Relaxed structures from a DFT study of Zr at the Σ5 (210)[001] symmetric tilt grain boundary in fcc Rh

They can include metastable forms and reference structures, such as a clean host or a free molecule. Learned potentials proposed many of the starting structures, and made any amorphous part.

A periodic cell (Rh149Zr), relaxed in r2SCAN with the first 25 atoms held:
150
Lattice="9.5015 -4.2492 0 0 8.4984 0 0 0 26.248" pbc="T T T"
Rh 6.651 -1.635 1.146
Rh 0.95 2.614 1.146
Rh 4.751 2.614 1.146
Rh 8.551 2.614 1.146
Rh 2.85 6.863 1.146
Rh 8.551 -3.368 1.787
Rh 2.85 0.881 1.787
Rh 6.651 0.881 1.787
Rh 0.95 5.13 1.787
Rh 4.751 5.13 1.787
Rh 8.551 -3.421 24.378
Rh 2.85 0.828 24.378
Rh 6.651 0.828 24.378
Rh 0.95 5.077 24.378
Rh 4.751 5.077 24.378
Rh 6.651 -1.704 25.025
Rh 0.95 2.545 25.025
Rh 4.751 2.545 25.025
Rh 8.551 2.545 25.025
Rh 2.85 6.794 25.025
Rh 0.95 0.021 26.214
Rh 4.751 0.021 26.214
Rh 8.551 0.021 26.214
Rh 2.85 4.27 26.214
Rh 6.651 4.27 26.214
Rh 4.75 -0.818 2.688
Rh 8.551 -0.819 2.689
Rh 2.851 3.43 2.689
Rh 6.652 3.431 2.688
Rh 0.95 7.679 2.692
Rh 6.65 -2.541 3.572
Rh 0.95 1.708 3.574
Rh 4.751 1.708 3.572
Rh 8.55 1.707 3.571
Rh 2.851 5.956 3.571
Rh 2.85 0.024 4.371
Rh 6.649 0.023 4.371
Rh 0.95 4.271 4.369
Rh 4.751 4.272 4.371
Rh 8.55 4.274 4.371
Rh 4.749 -1.682 5.237
Rh 8.551 -1.682 5.241
Rh 2.849 2.567 5.241
Rh 6.651 2.567 5.237
Rh 0.95 6.817 5.237
Rh 0.95 0.873 6.12
Rh 4.751 0.871 6.114
Rh 8.549 0.871 6.114
Rh 2.853 5.121 6.114
Rh 6.651 5.121 6.114
Rh 2.85 -0.817 6.9
Rh 6.651 -0.819 6.899
Rh 0.95 3.434 6.906
Rh 4.749 3.43 6.9
Rh 8.551 3.432 6.901
Rh 8.554 -2.519 7.789
Rh 2.849 1.731 7.789
Rh 6.656 1.73 7.782
Rh 0.95 5.991 7.762
Rh 4.746 5.979 7.782
Rh 4.749 0.027 8.642
Rh 8.553 0.028 8.646
Rh 2.849 4.277 8.646
Rh 6.652 4.276 8.642
Rh 0.95 0.025 8.659
Rh 6.632 -1.668 9.429
Rh 4.77 2.581 9.429
Rh 8.551 2.591 9.447
Rh 2.85 6.841 9.447
Rh 0.95 2.6 9.464
Rh 8.546 -3.39 10.344
Rh 2.855 0.859 10.344
Rh 6.65 0.861 10.329
Rh 4.751 5.111 10.329
Rh 0.95 5.125 10.351
Rh 8.545 -0.851 11.212
Rh 4.783 -0.814 11.231
Rh 2.857 3.398 11.21
Rh 6.619 3.435 11.231
Rh 0.95 7.614 11.248
Rh 6.646 -2.55 11.896
Rh 0.95 1.662 11.886
Rh 4.755 1.699 11.896
Rh 8.51 1.711 11.885
Rh 2.891 5.961 11.885
Rh 2.859 -0.022 13.088
Rh 6.678 -0.005 13.087
Zr 0.951 4.239 13.081
Rh 4.725 4.243 13.088
Rh 8.544 4.229 13.088
Rh 6.646 -2.593 14.273
Rh 0.95 1.627 14.278
Rh 4.754 1.656 14.272
Rh 8.511 1.675 14.285
Rh 2.889 5.924 14.285
Rh 4.785 -0.849 14.933
Rh 6.618 3.4 14.934
Rh 0.951 7.582 14.918
Rh 8.547 -0.884 14.951
Rh 2.856 3.365 14.951
Rh 8.548 -3.427 15.82
Rh 2.853 0.822 15.82
Rh 6.651 0.822 15.836
Rh 0.95 5.089 15.819
Rh 4.75 5.072 15.836
Rh 6.632 -1.711 16.735
Rh 4.769 2.539 16.735
Rh 0.95 2.558 16.7
Rh 8.551 2.55 16.718
Rh 2.85 6.8 16.719
Rh 0.95 -0.018 17.506
Rh 4.75 -0.017 17.522
Rh 8.553 -0.016 17.518
Rh 2.849 4.234 17.518
Rh 6.652 4.233 17.522
Rh 8.553 -2.564 18.377
Rh 2.848 1.686 18.377
Rh 6.656 1.685 18.384
Rh 0.95 5.946 18.405
Rh 4.745 5.934 18.384
Rh 2.851 -0.865 19.265
Rh 6.652 -0.868 19.265
Rh 0.95 3.385 19.258
Rh 4.749 3.381 19.265
Rh 8.55 3.384 19.265
Rh 0.95 0.822 20.043
Rh 4.751 0.82 20.049
Rh 8.549 0.82 20.049
Rh 2.853 5.07 20.049
Rh 6.651 5.069 20.049
Rh 4.75 -1.732 20.93
Rh 8.551 -1.733 20.926
Rh 2.85 2.517 20.926
Rh 6.652 2.517 20.93
Rh 0.95 6.766 20.93
Rh 2.85 -0.029 21.797
Rh 6.65 -0.032 21.796
Rh 0.95 4.216 21.798
Rh 4.752 4.218 21.797
Rh 8.551 4.22 21.797
Rh 6.651 -2.597 22.591
Rh 0.95 1.652 22.588
Rh 4.752 1.652 22.591
Rh 8.551 1.652 22.591
Rh 2.852 5.901 22.591
Rh 4.751 -0.871 23.48
Rh 8.551 -0.871 23.479
Rh 2.851 3.378 23.479
Rh 6.652 3.378 23.479
Rh 0.95 7.627 23.475

A periodic cell (Rh149Zr), relaxed in r2SCAN with the first 25 atoms held:
150
Lattice="9.5015 -4.2492 0 0 8.4984 0 0 0 26.248" pbc="T T T"
Rh 6.651 -1.635 1.146
Rh 0.95 2.614 1.146
Rh 4.751 2.614 1.146
Rh 8.551 2.614 1.146
Rh 2.85 6.863 1.146
Rh 8.551 -3.368 1.787
Rh 2.85 0.881 1.787
Rh 6.651 0.881 1.787
Rh 0.95 5.13 1.787
Rh 4.751 5.13 1.787
Rh 8.551 -3.421 24.378
Rh 2.85 0.828 24.378
Rh 6.651 0.828 24.378
Rh 0.95 5.077 24.378
Rh 4.751 5.077 24.378
Rh 6.651 -1.704 25.025
Rh 0.95 2.545 25.025
Rh 4.751 2.545 25.025
Rh 8.551 2.545 25.025
Rh 2.85 6.794 25.025
Rh 0.95 0.021 26.214
Rh 4.751 0.021 26.214
Rh 8.551 0.021 26.214
Rh 2.85 4.27 26.214
Rh 6.651 4.27 26.214
Rh 4.751 -0.811 2.69
Rh 8.551 -0.812 2.692
Rh 2.851 3.438 2.69
Rh 6.652 3.438 2.691
Rh 0.95 7.687 2.691
Rh 6.65 -2.53 3.577
Rh 0.95 1.72 3.577
Rh 4.75 1.72 3.576
Rh 8.551 1.719 3.578
Rh 2.85 5.969 3.576
Rh 2.851 0.039 4.374
Rh 6.65 0.039 4.375
Rh 0.951 4.288 4.375
Rh 4.75 4.288 4.374
Rh 8.551 4.289 4.376
Rh 4.751 -1.661 5.244
Rh 8.551 -1.661 5.245
Rh 2.85 2.588 5.244
Rh 6.65 2.588 5.243
Rh 0.95 6.838 5.243
Rh 0.95 0.897 6.124
Rh 4.751 0.898 6.123
Rh 8.552 0.898 6.122
Rh 2.851 5.147 6.123
Rh 6.652 5.146 6.124
Rh 2.851 -0.788 6.906
Rh 6.652 -0.788 6.91
Rh 0.949 3.461 6.91
Rh 4.75 3.461 6.906
Rh 8.551 3.46 6.908
Rh 8.552 -2.482 7.793
Rh 2.849 1.765 7.792
Rh 6.653 1.766 7.791
Rh 0.949 6.015 7.791
Rh 4.753 6.014 7.792
Rh 0.947 0.066 8.662
Rh 4.753 0.065 8.655
Rh 8.552 0.071 8.662
Rh 2.849 4.315 8.655
Rh 6.654 4.316 8.662
Rh 4.754 2.634 9.448
Rh 2.848 6.883 9.448
Rh 6.659 -1.612 9.457
Rh 0.943 2.637 9.457
Rh 8.552 2.636 9.459
Rh 8.552 -3.333 10.349
Rh 2.84 0.907 10.341
Rh 4.761 5.156 10.342
Rh 6.645 0.913 10.351
Rh 0.955 5.162 10.352
Rh 4.755 -0.793 11.224
Rh 2.847 3.457 11.223
Rh 8.552 -0.782 11.298
Rh 6.651 3.46 11.252
Rh 0.95 7.709 11.253
Rh 6.659 -2.492 11.908
Rh 8.552 1.749 11.903
Rh 0.944 1.758 11.909
Rh 4.719 1.764 11.892
Rh 2.883 6.013 11.892
Rh 6.54 0.048 13.05
Rh 1.063 4.299 13.049
Rh 2.895 -0.045 13.067
Rh 4.709 4.201 13.068
Rh 8.552 4.329 13.079
Rh 6.547 -2.707 14.274
Rh 1.053 1.541 14.274
Rh 4.728 1.617 14.282
Rh 8.551 1.722 14.26
Rh 2.873 5.865 14.282
Zr 8.552 -0.942 14.548
Rh 4.758 -0.897 14.93
Rh 6.623 3.335 14.929
Rh 2.844 3.352 14.93
Rh 0.98 7.583 14.93
Rh 8.551 -3.471 15.811
Rh 6.67 0.788 15.8
Rh 0.931 5.038 15.8
Rh 2.878 0.792 15.865
Rh 4.723 5.042 15.866
Rh 6.661 -1.74 16.691
Rh 0.939 2.509 16.691
Rh 4.738 2.529 16.721
Rh 8.551 2.477 16.717
Rh 2.864 6.778 16.722
Rh 0.946 -0.051 17.506
Rh 4.771 -0.054 17.517
Rh 8.552 -0.06 17.486
Rh 2.831 4.195 17.517
Rh 6.656 4.198 17.506
Rh 8.552 -2.588 18.36
Rh 2.861 1.652 18.397
Rh 6.654 1.65 18.373
Rh 0.947 5.9 18.372
Rh 4.739 5.902 18.397
Rh 6.659 -0.897 19.245
Rh 0.942 3.353 19.245
Rh 2.849 -0.892 19.262
Rh 4.752 3.357 19.262
Rh 8.551 3.355 19.26
Rh 0.947 0.798 20.04
Rh 4.755 0.795 20.039
Rh 2.845 5.045 20.039
Rh 6.655 5.047 20.04
Rh 8.552 0.802 20.061
Rh 4.753 -1.751 20.927
Rh 8.551 -1.748 20.92
Rh 2.849 2.499 20.927
Rh 6.649 2.5 20.925
Rh 0.952 6.75 20.926
Rh 2.851 -0.044 21.795
Rh 6.648 -0.045 21.792
Rh 0.952 4.204 21.792
Rh 4.75 4.206 21.795
Rh 8.551 4.207 21.792
Rh 6.651 -2.606 22.587
Rh 0.951 1.643 22.588
Rh 4.752 1.642 22.589
Rh 8.552 1.64 22.585
Rh 2.85 5.891 22.589
Rh 4.75 -0.877 23.478
Rh 8.552 -0.879 23.477
Rh 2.852 3.372 23.478
Rh 6.651 3.372 23.477
Rh 0.95 7.621 23.477

A periodic cell (Rh149Zr), relaxed in r2SCAN with the first 25 atoms held:
150
Lattice="9.5015 -4.2492 0 0 8.4984 0 0 0 26.248" pbc="T T T"
Rh 6.651 -1.635 1.146
Rh 0.95 2.614 1.146
Rh 4.751 2.614 1.146
Rh 8.551 2.614 1.146
Rh 2.85 6.863 1.146
Rh 8.551 -3.368 1.787
Rh 2.85 0.881 1.787
Rh 6.651 0.881 1.787
Rh 0.95 5.13 1.787
Rh 4.751 5.13 1.787
Rh 8.551 -3.421 24.378
Rh 2.85 0.828 24.378
Rh 6.651 0.828 24.378
Rh 0.95 5.077 24.378
Rh 4.751 5.077 24.378
Rh 6.651 -1.704 25.025
Rh 0.95 2.545 25.025
Rh 4.751 2.545 25.025
Rh 8.551 2.545 25.025
Rh 2.85 6.794 25.025
Rh 0.95 0.021 26.214
Rh 4.751 0.021 26.214
Rh 8.551 0.021 26.214
Rh 2.85 4.27 26.214
Rh 6.651 4.27 26.214
Rh 4.75 -0.823 2.689
Rh 8.552 -0.826 2.69
Rh 2.852 3.427 2.689
Rh 6.651 3.426 2.69
Rh 0.95 7.675 2.69
Rh 6.65 -2.548 3.575
Rh 0.95 1.701 3.575
Rh 4.751 1.699 3.573
Rh 8.551 1.698 3.576
Rh 2.85 5.949 3.573
Rh 2.851 0.013 4.372
Rh 6.647 0.012 4.375
Rh 0.952 4.261 4.375
Rh 4.75 4.262 4.372
Rh 8.551 4.263 4.375
Rh 4.752 -1.697 5.239
Rh 8.551 -1.694 5.246
Rh 2.847 2.553 5.239
Rh 6.648 2.554 5.241
Rh 0.951 6.804 5.241
Rh 0.947 0.854 6.122
Rh 4.755 0.851 6.123
Rh 8.552 0.858 6.1
Rh 2.845 5.101 6.123
Rh 6.654 5.103 6.122
Rh 2.848 -0.838 6.902
Rh 6.659 -0.843 6.918
Rh 0.942 3.406 6.918
Rh 4.752 3.411 6.902
Rh 8.551 3.409 6.904
Rh 8.552 -2.537 7.806
Rh 2.862 1.703 7.768
Rh 6.655 1.701 7.791
Rh 0.947 5.95 7.792
Rh 4.739 5.952 7.768
Rh 4.769 -0.004 8.646
Rh 2.831 4.246 8.646
Rh 0.945 -0.001 8.659
Rh 8.552 -0.01 8.679
Rh 6.656 4.248 8.659
Rh 8.551 2.524 9.446
Rh 4.74 2.578 9.442
Rh 2.862 6.827 9.442
Rh 6.661 -1.69 9.47
Rh 0.94 2.559 9.47
Rh 2.876 0.839 10.296
Rh 4.726 5.088 10.296
Rh 8.55 -3.426 10.353
Rh 6.667 0.834 10.366
Rh 0.933 5.083 10.366
Rh 4.751 -0.857 11.23
Rh 2.85 3.392 11.229
Rh 6.622 3.38 11.238
Rh 0.98 7.629 11.237
Zr 8.552 -0.898 11.592
Rh 6.544 -2.652 11.897
Rh 1.056 1.596 11.896
Rh 4.729 1.66 11.887
Rh 8.552 1.779 11.911
Rh 2.872 5.909 11.887
Rh 2.889 -0.052 13.112
Rh 6.527 0.021 13.114
Rh 4.713 4.197 13.113
Rh 1.075 4.27 13.113
Rh 8.553 4.338 13.091
Rh 6.654 -2.549 14.269
Rh 0.945 1.701 14.269
Rh 4.718 1.714 14.279
Rh 8.551 1.684 14.264
Rh 2.882 5.963 14.279
Rh 4.754 -0.837 14.947
Rh 8.552 -0.832 14.872
Rh 2.848 3.413 14.946
Rh 6.656 3.413 14.912
Rh 0.947 7.662 14.912
Rh 8.551 -3.381 15.818
Rh 2.84 0.858 15.827
Rh 6.644 0.863 15.815
Rh 0.956 5.113 15.814
Rh 4.761 5.107 15.827
Rh 6.658 -1.664 16.71
Rh 0.942 2.585 16.71
Rh 4.753 2.582 16.718
Rh 8.551 2.581 16.703
Rh 2.848 6.831 16.718
Rh 0.947 0.012 17.505
Rh 4.752 0.012 17.513
Rh 8.551 0.018 17.505
Rh 2.849 4.262 17.512
Rh 6.655 4.262 17.505
Rh 8.551 -2.536 18.376
Rh 2.848 1.711 18.377
Rh 6.652 1.712 18.376
Rh 0.948 5.961 18.376
Rh 4.753 5.96 18.377
Rh 2.851 -0.845 19.26
Rh 6.652 -0.844 19.257
Rh 0.949 3.405 19.257
Rh 4.75 3.404 19.26
Rh 8.551 3.403 19.256
Rh 0.95 0.838 20.04
Rh 4.751 0.84 20.042
Rh 8.551 0.84 20.042
Rh 2.851 5.089 20.042
Rh 6.652 5.088 20.04
Rh 4.751 -1.717 20.925
Rh 8.551 -1.717 20.924
Rh 2.85 2.532 20.925
Rh 6.651 2.532 20.924
Rh 0.951 6.782 20.924
Rh 2.851 -0.019 21.793
Rh 6.65 -0.019 21.793
Rh 0.951 4.23 21.793
Rh 4.75 4.23 21.793
Rh 8.551 4.231 21.792
Rh 6.651 -2.588 22.586
Rh 0.951 1.661 22.586
Rh 4.751 1.661 22.588
Rh 8.552 1.661 22.585
Rh 2.851 5.911 22.588
Rh 4.751 -0.865 23.477
Rh 8.552 -0.866 23.477
Rh 2.851 3.384 23.477
Rh 6.651 3.383 23.476
Rh 0.95 7.633 23.477

A periodic cell (Rh149Zr), relaxed in r2SCAN with the first 25 atoms held:
150
Lattice="9.5015 -4.2492 0 0 8.4984 0 0 0 26.248" pbc="T T T"
Rh 6.651 -1.635 1.146
Rh 0.95 2.614 1.146
Rh 4.751 2.614 1.146
Rh 8.551 2.614 1.146
Rh 2.85 6.863 1.146
Rh 8.551 -3.368 1.787
Rh 2.85 0.881 1.787
Rh 6.651 0.881 1.787
Rh 0.95 5.13 1.787
Rh 4.751 5.13 1.787
Rh 8.551 -3.421 24.378
Rh 2.85 0.828 24.378
Rh 6.651 0.828 24.378
Rh 0.95 5.077 24.378
Rh 4.751 5.077 24.378
Rh 6.651 -1.704 25.025
Rh 0.95 2.545 25.025
Rh 4.751 2.545 25.025
Rh 8.551 2.545 25.025
Rh 2.85 6.794 25.025
Rh 0.95 0.021 26.214
Rh 4.751 0.021 26.214
Rh 8.551 0.021 26.214
Rh 2.85 4.27 26.214
Rh 6.651 4.27 26.214
Rh 4.75 -0.814 2.691
Rh 8.553 -0.813 2.688
Rh 2.851 3.434 2.692
Rh 6.65 3.436 2.689
Rh 0.951 7.684 2.691
Rh 6.65 -2.535 3.573
Rh 0.945 1.713 3.573
Rh 4.756 1.714 3.574
Rh 8.552 1.714 3.573
Rh 2.85 5.964 3.578
Rh 2.85 0.035 4.377
Rh 6.651 0.03 4.369
Rh 0.949 4.282 4.375
Rh 4.752 4.282 4.375
Rh 8.551 4.279 4.369
Rh 4.748 -1.671 5.248
Rh 8.553 -1.671 5.244
Rh 2.85 2.588 5.217
Rh 6.648 2.578 5.244
Rh 0.951 6.827 5.248
Rh 0.952 0.884 6.12
Rh 4.75 0.884 6.12
Rh 8.552 0.887 6.115
Rh 2.85 5.131 6.129
Rh 6.651 5.136 6.115
Rh 2.85 -0.794 6.918
Rh 6.667 -0.813 6.892
Rh 0.949 3.442 6.91
Rh 4.751 3.443 6.91
Rh 8.536 3.437 6.892
Rh 8.557 -2.497 7.788
Rh 2.852 1.752 7.79
Rh 6.647 1.753 7.788
Rh 0.953 5.994 7.798
Rh 4.749 5.993 7.797
Rh 0.942 0.039 8.646
Rh 4.759 0.038 8.645
Rh 8.532 0.073 8.646
Rh 6.671 4.322 8.646
Rh 2.85 4.256 8.67
Rh 6.652 -1.634 9.459
Rh 0.945 2.627 9.461
Rh 4.756 2.627 9.461
Rh 8.551 2.615 9.459
Rh 2.85 6.841 9.45
Rh 8.576 -3.358 10.326
Rh 6.626 0.891 10.326
Rh 0.95 5.148 10.361
Rh 4.75 5.148 10.361
Zr 2.852 0.877 10.478
Rh 8.526 -0.798 11.223
Rh 6.676 3.451 11.222
Rh 4.804 -0.808 11.295
Rh 2.85 3.491 11.298
Rh 0.897 7.689 11.294
Rh 6.7 -2.562 11.905
Rh 8.503 1.687 11.905
Rh 2.852 6.057 11.921
Rh 0.848 1.776 11.953
Rh 4.856 1.778 11.953
Rh 6.673 -0.017 13.108
Rh 8.531 4.232 13.108
Rh 0.936 4.263 13.102
Rh 4.766 4.264 13.102
Rh 2.85 -0.054 13.195
Rh 6.652 -2.609 14.283
Rh 0.962 1.611 14.306
Rh 4.736 1.611 14.306
Rh 8.548 1.64 14.282
Rh 2.849 5.856 14.285
Rh 4.763 -0.896 14.925
Rh 8.561 -0.89 14.923
Rh 2.851 3.353 14.916
Rh 6.642 3.359 14.923
Rh 0.939 7.603 14.925
Rh 8.546 -3.441 15.832
Rh 2.849 0.801 15.84
Rh 6.655 0.809 15.832
Rh 0.945 5.057 15.824
Rh 4.755 5.057 15.824
Rh 6.655 -1.719 16.716
Rh 0.951 2.534 16.718
Rh 4.748 2.534 16.718
Rh 8.546 2.53 16.716
Rh 2.85 6.778 16.712
Rh 0.947 -0.035 17.516
Rh 4.754 -0.035 17.515
Rh 8.553 -0.035 17.513
Rh 2.85 4.217 17.511
Rh 6.65 4.214 17.513
Rh 8.552 -2.579 18.384
Rh 2.85 1.672 18.387
Rh 6.649 1.671 18.384
Rh 0.949 5.92 18.38
Rh 4.751 5.92 18.38
Rh 2.85 -0.882 19.257
Rh 6.652 -0.882 19.262
Rh 0.951 3.368 19.26
Rh 4.749 3.368 19.26
Rh 8.55 3.367 19.262
Rh 0.95 0.807 20.046
Rh 4.751 0.807 20.046
Rh 8.552 0.808 20.045
Rh 2.85 5.057 20.044
Rh 6.65 5.057 20.045
Rh 4.751 -1.742 20.926
Rh 8.552 -1.742 20.928
Rh 2.85 2.508 20.93
Rh 6.65 2.507 20.928
Rh 0.95 6.757 20.926
Rh 2.85 -0.038 21.795
Rh 6.651 -0.038 21.795
Rh 0.95 4.212 21.795
Rh 4.751 4.212 21.795
Rh 8.551 4.211 21.795
Rh 6.652 -2.603 22.589
Rh 0.95 1.646 22.589
Rh 4.751 1.646 22.589
Rh 8.551 1.647 22.589
Rh 2.851 5.895 22.588
Rh 4.751 -0.875 23.477
Rh 8.552 -0.874 23.478
Rh 2.851 3.375 23.478
Rh 6.651 3.375 23.478
Rh 0.95 7.623 23.477

A periodic cell (Rh149Zr), relaxed in r2SCAN with the first 25 atoms held:
150
Lattice="9.5015 -4.2492 0 0 8.4984 0 0 0 26.248" pbc="T T T"
Rh 6.651 -1.635 1.146
Rh 0.95 2.614 1.146
Rh 4.751 2.614 1.146
Rh 8.551 2.614 1.146
Rh 2.85 6.863 1.146
Rh 8.551 -3.368 1.787
Rh 2.85 0.881 1.787
Rh 6.651 0.881 1.787
Rh 0.95 5.13 1.787
Rh 4.751 5.13 1.787
Rh 8.551 -3.421 24.378
Rh 2.85 0.828 24.378
Rh 6.651 0.828 24.378
Rh 0.95 5.077 24.378
Rh 4.751 5.077 24.378
Rh 6.651 -1.704 25.025
Rh 0.95 2.545 25.025
Rh 4.751 2.545 25.025
Rh 8.551 2.545 25.025
Rh 2.85 6.794 25.025
Rh 0.95 0.021 26.214
Rh 4.751 0.021 26.214
Rh 8.551 0.021 26.214
Rh 2.85 4.27 26.214
Rh 6.651 4.27 26.214
Rh 4.751 -0.822 2.69
Rh 8.552 -0.821 2.689
Rh 2.851 3.428 2.689
Rh 6.651 3.429 2.689
Rh 0.95 7.677 2.69
Rh 6.651 -2.546 3.573
Rh 0.95 1.703 3.573
Rh 4.751 1.703 3.573
Rh 8.551 1.703 3.573
Rh 2.85 5.952 3.574
Rh 2.85 0.017 4.372
Rh 6.651 0.017 4.372
Rh 0.95 4.267 4.372
Rh 4.751 4.267 4.372
Rh 8.55 4.267 4.372
Rh 4.75 -1.689 5.241
Rh 8.552 -1.69 5.239
Rh 2.85 2.561 5.237
Rh 6.649 2.56 5.239
Rh 0.949 6.809 5.241
Rh 0.95 0.861 6.117
Rh 4.751 0.861 6.117
Rh 8.552 0.861 6.117
Rh 2.851 5.111 6.118
Rh 6.65 5.111 6.118
Rh 2.85 -0.83 6.907
Rh 6.652 -0.83 6.903
Rh 0.951 3.42 6.904
Rh 4.749 3.42 6.904
Rh 8.55 3.419 6.902
Rh 8.553 -2.53 7.782
Rh 2.851 1.721 7.778
Rh 6.651 1.719 7.782
Rh 0.95 5.969 7.785
Rh 4.752 5.969 7.786
Rh 0.947 0.012 8.649
Rh 4.754 0.012 8.649
Rh 8.552 0.012 8.651
Rh 2.85 4.265 8.653
Rh 6.651 4.261 8.652
Rh 6.656 -1.673 9.448
Rh 0.951 2.58 9.444
Rh 4.75 2.581 9.444
Rh 8.547 2.576 9.448
Rh 2.85 6.825 9.451
Rh 8.546 -3.398 10.334
Rh 2.85 0.844 10.323
Rh 6.655 0.851 10.334
Rh 0.944 5.1 10.34
Rh 4.756 5.1 10.34
Rh 4.763 -0.856 11.239
Rh 8.56 -0.851 11.24
Rh 2.851 3.393 11.244
Rh 6.642 3.398 11.24
Rh 0.938 7.643 11.239
Rh 6.652 -2.563 11.888
Rh 0.966 1.659 11.86
Rh 4.734 1.658 11.859
Rh 8.55 1.686 11.888
Rh 2.85 5.899 11.88
Rh 2.85 -0.045 12.977
Rh 6.674 -0.018 13.068
Rh 8.53 4.23 13.067
Rh 0.939 4.256 13.07
Rh 4.763 4.256 13.07
Rh 0.854 1.731 14.219
Rh 4.847 1.733 14.218
Rh 2.85 6.017 14.247
Rh 6.695 -2.61 14.264
Rh 8.507 1.64 14.263
Rh 4.806 -0.847 14.869
Rh 8.528 -0.84 14.94
Rh 6.676 3.409 14.94
Rh 2.85 3.451 14.865
Rh 0.897 7.652 14.871
Zr 2.852 0.831 15.698
Rh 8.576 -3.401 15.836
Rh 6.625 0.848 15.836
Rh 0.953 5.105 15.804
Rh 4.748 5.105 15.804
Rh 6.652 -1.682 16.704
Rh 0.943 2.581 16.703
Rh 4.757 2.581 16.704
Rh 8.551 2.567 16.705
Rh 2.85 6.795 16.716
Rh 0.939 -0.01 17.521
Rh 4.762 -0.01 17.521
Rh 8.531 0.025 17.518
Rh 2.85 4.208 17.496
Rh 6.671 4.275 17.519
Rh 8.556 -2.546 18.378
Rh 2.851 1.703 18.378
Rh 6.647 1.704 18.378
Rh 0.953 5.944 18.369
Rh 4.748 5.944 18.369
Rh 2.85 -0.846 19.248
Rh 6.667 -0.864 19.273
Rh 0.949 3.391 19.256
Rh 4.751 3.391 19.256
Rh 8.535 3.385 19.273
Rh 0.951 0.83 20.043
Rh 4.75 0.831 20.043
Rh 8.552 0.833 20.048
Rh 2.851 5.077 20.034
Rh 6.651 5.082 20.048
Rh 4.75 -1.723 20.92
Rh 8.554 -1.724 20.923
Rh 6.649 2.526 20.924
Rh 0.952 6.775 20.92
Rh 2.85 2.535 20.951
Rh 2.85 -0.02 21.79
Rh 6.651 -0.026 21.799
Rh 0.949 4.227 21.792
Rh 4.752 4.227 21.792
Rh 8.551 4.223 21.799
Rh 6.65 -2.592 22.59
Rh 0.945 1.657 22.59
Rh 4.756 1.657 22.589
Rh 8.553 1.658 22.59
Rh 2.851 5.908 22.585
Rh 4.75 -0.867 23.477
Rh 8.553 -0.867 23.479
Rh 2.851 3.381 23.476
Rh 6.65 3.382 23.479
Rh 0.951 7.631 23.477
